r²SCAN+U gives Cu2FeAsO6 (P1) an rms displacement u_rms of Cu along [100] at T = 298 K of 0.066 Å, a √⟨u_b²⟩ of Cu at 298 K of 0.072 Å, a square root of the c-axis mean-square displacement (MSD) of Cu at 298 K of 0.069 Å, an rms displacement u_rms of Fe along [100] at T = 298 K of 0.068 Å, a √⟨u_b²⟩ of Fe at 298 K of 0.072 Å and a square root of the c-axis mean-square displacement (MSD) of Fe at 298 K of 0.067 Å.